Formula & Symmetry & Case & Functional & Remark & Result \\
\hline
As$_{2}$S$_{2}$Te & I4/mmm & - & PBEsol & - & density of states within about 0.2 eV of the Fermi level 0.210 states/eV per atom \\
CS2 & P63/mmc & at 1.5 GPa & r2SCAN+D4 & doubtful: it includes the strain energy of another functional's geometry & enthalpy relative to the Pnma structure 1475 meV/atom \\